First-principles data

According to HSE, NbVO5 (Cm) has a theoretical E_g of 3.23 eV.
At the r²SCAN level, ScIrB4 (P-6m2) shows a theoretical E_g of 0.00 eV.